Compound & Symmetry & System & Theory & Result \\
\hline
PdLi & P6̄m2, hexagonal & - & revPBE & density of states within about 0.2 eV of the Fermi level 0.293 states/eV per atom; mean Fermi velocity 7.701 10⁵ m/s \\
Al₂Ni₂Co & I4/mmm, tetragonal & - & PBE & density of states within about 0.2 eV of the Fermi level 0.524 states/eV per atom; Drude plasma energy (mean over directions) 4.426 eV; Drude plasma energy (in the basal plane) 4.531 eV; Drude plasma energy (along c) 4.210 eV; resistivity times mean free path, ρλ (mean over directions) 11.32 10⁻¹⁶ Ω m²; resistivity times mean free path, ρλ (in the basal plane) 10.53 10⁻¹⁶ Ω m² \\
HfWS₄ & Cmmm, orthorhombic & - & PBE & density of states within about 0.2 eV of the Fermi level 0.671 states/eV per atom \\
TaSi & Cmmm & - & PBEsol & density of states within about 0.2 eV of the Fermi level 0.410 states/eV per atom; mean Fermi velocity 8.327 10⁵ m/s \\
ScNbSi4 & F222 & - & PBE & density of states within about 0.2 eV of the Fermi level 0.351 states/eV per atom \\
ZrTi2VSi4 & Pmm2 & at 16 GPa & PBEsol & density of states within about 0.2 eV of the Fermi level 0.605 states/eV per atom \\
W₂NbMo₂C₅ & R3̄m, rhombohedral & P = 10 GPa & PBE+rVV10L & density of states within about 0.2 eV of the Fermi level 0.521 states/eV per atom \\
Hf2ZrTaSi4 & Pmmm & at 12 GPa & rSCAN & density of states within about 0.2 eV of the Fermi level 0.447 states/eV per atom \\